NbNiSe2 (#53) was studied in r²SCAN+rVV10, where its enthalpy of formation equals -0.72 eV per atom. TaNb (#65) was studied in r2SCAN, where its enthalpy of formation equals 0.03 eV per atom. ZnTi2O4F2 (#5) was studied in r2SCAN, where its enthalpy of formation equals -3.07 eV per atom. Within r2SCAN, PaHfC2 (#166) is found to have an enthalpy of formation of -0.79 eV per atom.